First-principles data

Crystal & Case & Theory & Gap of the paramagnet by DMFT [eV] & Paramagnet's largest lasting local moment along one axis by DMFT [μB] & Largest instantaneous local moment along one axis by DMFT [μB] \\
\hline
cavoite (CaV$_3$O$_7$) & double counting: following, bands: pbesol, kelvin: 600 & PBEsol+DMFT at 600 K, paramagnetic & 1.2 & 1.02 & 1.60 \\